DFT (r2SCAN) gives an O atom (bonded to 1 In, 1 Ga and 1 Zn; to 1 In, 1 Ga and 2 Zn without the defect; 2.75 Å from the defect) at an O vacancy holding one H (charge -1; as H on metal; the missing O was bonded to 1 In, 2 Ga and 1 Zn; nearest metals Zn at 1.6 Å, In at 2.0 Å, Ga at 2.3 Å, In at 3.2 Å and Ga at 3.4 Å) in InGaZnO4 (amorphous, low density, 5.24 g/cm³) (remark: such values missed their lab check; a learned potential made the glass; it may ionize in a larger cell; metals trap two of the electrons, and in HSE06 such forms are almost never as stable as charge +1) a ¹⁷O quadrupole coupling C_Q (eQV_zz/h) of 5.22 MHz and an EFG asymmetry parameter η of 0.18.
PBEsol ΔSCF on r2SCAN geometries predicts that the vacancy-Zr pair (V_{O}–Zr_{Si}) in α-quartz silicon(IV) oxide (charge 0, atom: Zr with 3 O at 1.92 to 1.94 Å, part of the defect) (remark: such values missed their lab check, which had only other elements) has a Zr 3d core-level shift with respect to Zr_Si in the 0 charge state of -0.16 eV.
r2SCAN ΔSCF on r2SCAN+rVV10 geometries predicts that a surface Hf atom (bonded to 6 O, and to N of the adsorbate; 1.8 Å below the adsorbate-free surface's top heavy atom) beside intact adsorbed trisilylamine on hydroxylated (-111) surface of monoclinic HfO2 with 2.3 terminal and 2.3 bridging OH groups per nm² (surface coverage 0.76 nm⁻²) (remark: its lab check passed, but had no case like this; its calibration, in a metal, may not carry over; less sure for a transition metal in a compound) has a Hf 4f7/2 BE (vs. E_vac of the adsorbate-free surface, one-point calibration to experiment) of 21.35 eV.